Simulation summary

formula	space group	functional	DOS within ~0.4 eV of EF [states/eV per atom]
PdAl	R-3m	r2SCAN+rVV10	0.302